Calculated properties

According to r2SCAN+rVV10, monoclinic C₂H₁₀As₂N₂O₄ (C2/c) has an energy separation between the two highest valence bands of 0.03 eV. According to r²SCAN, triclinic Na₂Pd₃O₇ (P1̄) has an energy separation between the two highest valence bands of 0.01 eV. At the r²SCAN level, monoclinic InF₂ (C2/m) shows an energy separation between the two highest valence bands of 2.69 eV. According to r²SCAN, tetragonal Li₄US₅ (I4/m) has an energy separation between the two highest valence bands of 0.00 eV. According to r2SCAN+rVV10, monoclinic K₂LiPaS₄ (P2/m) has an energy separation between the two highest valence bands of 0.13 eV. At the r²SCAN level, CaSn(BO3)2 (R-3) shows an energy separation between the two highest valence bands of 0.02 eV. According to r2SCAN+rVV10, orthorhombic Ba₃BPS₇ (Pnma) has an energy separation between the two highest valence bands of 0.00 eV. At the r²SCAN level, NaPaN2 (R-3m) shows an energy separation between the two highest valence bands of 0.17 eV. At the r²SCAN level, orthorhombic KHf₂N₃ (Cmcm) shows an energy separation between the two highest valence bands of 0.00 eV. At the r2SCAN+rVV10 level, monoclinic K₃NbBr₂Cl₆ (C2/m) shows an energy separation between the two highest valence bands of 0.01 eV. At the r2SCAN+rVV10 level, monoclinic NaLiTlCl₃ (P2₁/m) shows an energy separation between the two highest valence bands of 0.00 eV. According to r2SCAN+rVV10, Ir(SH)Se (P3m1) has an energy separation between the two highest valence bands of 0.28 eV. At the r2SCAN+rVV10 level, triclinic C₁₂H₂₂N₁₀O₈ (P1̄) shows an energy separation between the two highest valence bands of 0.00 eV. At the r²SCAN level, Cd3TeO6 (P21/c) shows an energy separation between the two highest valence bands of 0.00 eV. According to r2SCAN+rVV10, orthorhombic CsRbLiI₃ (Cmcm) has an energy separation between the two highest valence bands of 0.00 eV. According to r2SCAN+rVV10, monoclinic K₆Tl₂Sb₃ (C2/c) has an energy separation between the two highest valence bands of 0.00 eV. According to r2SCAN+rVV10, triclinic C₁₅H₁₃FO₂ (P1̄) has an energy separation between the two highest valence bands of 0.07 eV. At the r2SCAN+rVV10 level, hexagonal KLuTe₂ (P6₃/mmc) shows an energy separation between the two highest valence bands of 0.00 eV. According to r2SCAN+rVV10, rhombohedral AcZnGeI (R3̄m) has an energy separation between the two highest valence bands of 0.00 eV. According to r²SCAN, trigonal HgPdTeO₆ (P3̄1c) has an energy separation between the two highest valence bands of 0.00 eV. According to r²SCAN, tetragonal SrY₂S₄ (I4̄2d) has an energy separation between the two highest valence bands of 0.00 eV. According to r2SCAN+rVV10, triclinic C₉H₁₆B₁₀N₂ (P1̄) has an energy separation between the two highest valence bands of 0.00 eV. At the r2SCAN+rVV10 level, rhombohedral ordered Sr₀.₂₅Ca₀.₇₅Br₂ (R3̄m) shows an energy separation between the two highest valence bands of 0.35 eV. At the r2SCAN+rVV10 level, monoclinic Ba₂Sb₃ (P2₁/c) shows an energy separation between the two highest valence bands of 0.00 eV.